At the GGA-PBEsol level, the (001) surface of ScInN2 (I41/amd) (6.8 Å film) shows a surface energy σ of 1.11 J/m^2.
According to PBE+D3, a (100)-oriented surface of ordered GaP0.5As0.5 (C2/m) (film 13.1 angstroms in thickness) (remark: doubtful: it includes the strain energy of another functional's geometry) has a surface energy σ of 1.15 J/m^2.
At the PET-OMat-S (machine-learned potential) level, the (100) surface of Sr2ZrSnO6 (P4/mbm) (5.8 Å film) shows a surface energy σ of 0.86 J/m^2.
According to GGA-PBE, a (110)-oriented surface of B2 AlRh (film 4.2 angstroms in thickness) has a surface energy σ of 1.91 J/m^2.
At the DFT-LDA level, a (100)-oriented surface of O3ScY (C2/m) (film 11.6 angstroms in thickness) (remark: doubtful: it includes the strain energy of another functional's geometry) shows a surface energy σ of 1.02 J/m^2.
According to GGA-PBE, a (111)-oriented surface of Cu3Au-type Ni3Pt (film 8.4 angstroms in thickness) has a surface energy σ of 1.76 J/m^2.
At the GGA-PBE level, a (001)-oriented surface of rocksalt PbS (film 8.9 angstroms in thickness) (remark: doubtful: it includes the strain energy of another functional's geometry) shows a surface energy σ of 0.22 J/m^2.
According to SCC-DFTB (tight binding), a (11-20)-oriented surface of Ag (R-3m) (film 4.3 angstroms in thickness) has a surface energy σ of 1.25 J/m^2. In the lab, Ag (Fm-3m) shows a mean surface energy of 1.086 J/m².
According to GGA-PBE, a (11-20)-oriented surface of NSr2 (R-3m) (film 9.5 angstroms in thickness) (remark: doubtful: it includes the strain energy of another functional's geometry) has a surface energy σ of 0.60 J/m^2.
At the PET-OMAD-S (machine-learned potential) level, a (001)-oriented surface of B20 GeRh (film 12.1 angstroms in thickness) shows a surface energy σ of 1.27 J/m^2.
According to GGA-PBEsol, a (11-20)-oriented surface of CuPt-ordered In0.5Ga0.5P (R3m) (film 8.0 angstroms in thickness) has a surface energy σ of 0.69 J/m^2.
According to MACE-MPA-0 (machine-learned potential), a (100)-oriented surface of HfO2 (P42/nmc) (film 7.2 angstroms in thickness) has a surface energy σ of 0.97 J/m^2.
According to SevenNet-0 (machine-learned potential), a (010)-oriented surface of AlAsN2O (Cc) (film 8.7 angstroms in thickness) has a surface energy σ of 1.44 J/m^2.
According to PET-OMat-S+D3(BJ) (machine-learned potential), a (10-10)-oriented surface of Mg2S3Se3SnZn3 (P31m) (film 12.1 angstroms in thickness) has a surface energy σ of 0.43 J/m^2.
At the rev-vdW-DF2 level, the (11-20) surface of wurtzite InSb (P63mc) (9.2 Å film) (remark: doubtful: it includes the strain energy of another functional's geometry) shows a surface energy σ of 0.42 J/m^2.
According to PBE+D3, a (100)-oriented surface of AlB2N2P (Imm2) (film 5.1 angstroms in thickness) (remark: doubtful: it includes the strain energy of another functional's geometry) has a surface energy σ of 1.42 J/m^2.
At the GGA-PBEsol level, a (11-20)-oriented surface of AlC2Nb4Ti (P-6m2) (film 6.1 angstroms in thickness) shows a surface energy σ of 2.82 J/m^2.
According to DFT-LDA, a (11-20)-oriented surface of CGe4Si5 (R3m) (film 3.8 angstroms in thickness) (remark: doubtful: it includes the strain energy of another functional's geometry) has a surface energy σ of 0.86 J/m^2.
At the PET-OMAD-S (machine-learned potential) level, the (100) surface of NaBiS2 (Fdd2) (4.1 Å film) shows a surface energy σ of 0.31 J/m^2.
At the GGA-PBEsol level, a (110)-oriented surface of ordered Sc0.6In0.2Al0.2N (I4mm) (film 6.7 angstroms in thickness) shows a surface energy σ of 1.09 J/m^2.
According to MEAM (force field), a (001)-oriented surface of Cu4Pt (Immm) (film 19.7 angstroms in thickness) has a surface energy σ of 1.37 J/m^2.
At the r²SCAN+D3(BJ) level, the (11-20) surface of Li5NCl2 (R-3m) (5.4 Å film) shows a surface energy σ of 0.67 J/m^2.
According to r²SCAN+D3(BJ), a (11-20)-oriented surface of ilmenite-type MgO3Sn (R-3) (film 7.9 angstroms in thickness) (remark: doubtful: it includes the strain energy of another functional's geometry) has a surface energy σ of 1.99 J/m^2.
According to PBE+D3, a (11-20)-oriented surface of ordered Hg0.5Zn0.5Te (P3m1) (film 4.4 angstroms in thickness) (remark: doubtful: it includes the strain energy of another functional's geometry) has a surface energy σ of 0.26 J/m^2.